HfSiTe, sheet, under +0.5% of biaxial strain in its plane by r2SCAN+rVV10 (remark: doubtful) → workfunction 4.75 eV
ordered Sn0.5Si0.5O2 (100) in Pmn21, orthorhombic, 8.9 Å thick film by HSE06@PBE → computed minimum vertical band gap 2.234 eV
ordered Sn0.125Ge0.625Si0.25 in P3m1, trigonal, neutral silicon-site vacancy (next to 1 Ge and 3 Sn), pure-element reservoirs, 32-atom supercell by PET-OMAD-S (machine-learned potential) → defect formation energy 1.03 eV
ordered LiTa0.5Nb0.5O3 in R3, rhombohedral by revPBE → atomic volume 11.2 Å3/atom
Hf3Ge2 in P4/mbm, tetragonal by GGA-PBE → mean density of states in a window of roughly ±0.4 eV centred on EF 0.641 states/eV per atom
ordered Sn1.5Ge0.5C in I-4m2, tetragonal, neutral tin-site vacancy (2-fold site), pure-element reservoirs, 30-atom supercell by DFT-LDA → defect formation energy 0.83 eV
SrNbO3 in C2/m, monoclinic, substitutional fluorine on the oxygen site (4-fold site), on 1 of 18 sublattice sites by DFT-LDA → substitution energy 1.14 eV
LiBiO3 in R-3c, rhombohedral by HSE06@PBE → computed minimum vertical band gap 1.523 eV [lab value: LiBiO3 (Pccn): optical gap 1.63 eV (diffuse reflectance)]